Simulation summary

With DFT (r2SCAN), we obtain for calcium aluminum silicide (Ca2Al3Si) (P-6m2) a calculated band gap Eg of 0.0 eV. Calculations on mercury zinc sulfide (HgZn2S3) (Imm2) with evGW0 yield a calculated band gap Eg of 2.4 eV. Calculations on titanium beryllium silicide (TiBeSi) (P63/mmc) with DFT (r2SCAN) yield a calculated band gap Eg of 0.0 eV. Calculations on the Ti-Ir-Zn compound TiIr2Zn (Fm-3m) with DFT (r2SCAN) yield a calculated band gap Eg of 0.0 eV.